[SOGGA] Ag2 Al1 Au1 (space group P4/mmm): Debye temperature from elastic wave velocities = 232.2 K
[PBEsol] Al1 Hf3 N1 (space group Cmcm): Debye temperature from elastic wave velocities = 388.1 K
[r²SCAN+rVV10] PbCdSe2 (space group Pmmn), on the lattice of PbZnSe2: Debye temperature from elastic wave velocities = 176.9 K
[r²SCAN] ordered In₀.₅Al₀.₅S (space group Cm), cell parameters taken from InAlSe₂: Debye temperature from elastic wave velocities = 195.5 K
[r²SCAN] Ge2 O6 Ti1 (space group P3̄1m): Debye temperature from elastic wave velocities = 798.6 K
[HSE06] Al2 Ni1 Ru1 (space group P4/mmm): Debye temperature from elastic wave velocities = 574.1 K
[PBEsol] Pd1 Rh1 V2 (space group P4/mmm): Debye temperature from elastic wave velocities = 471.9 K
[LDA] PtPd2Au (space group P4/mmm): Debye temperature from elastic wave velocities = 254.3 K
[rev-vdW-DF2] BaIn2O4 (space group I4/mmm): Debye temperature from elastic wave velocities = 354.9 K
[PBEsol] ordered ZnS₀.₂₅Se₀.₅Te₀.₂₅ (space group I4̄2m): Debye temperature from elastic wave velocities = 273.7 K
[r²SCAN] MgSc2Se2Te2 (space group C2): Debye temperature from elastic wave velocities = 156.3 K
[r²SCAN] Mo3Ir4Co (space group Cmm2): Debye temperature from elastic wave velocities = 398.4 K
[PET-OMAD-S (machine-learned potential)] ordered In₀.₂Ga₀.₈P₀.₄As₀.₆ (space group Imm2): Debye temperature from elastic wave velocities = 315.0 K
[PET-OMAD-S (machine-learned potential)] As1 Ga7 N3 P3 (space group Imm2): Debye temperature from elastic wave velocities = 431.7 K
[GAM] Cd5 Mg1 Se2 Te4 (space group P3m1): Debye temperature from elastic wave velocities = 163.9 K
[r²SCAN] Co1 Hf1 Mn1 Rh1 (space group F4̄3m): Debye temperature from elastic wave velocities = 338.9 K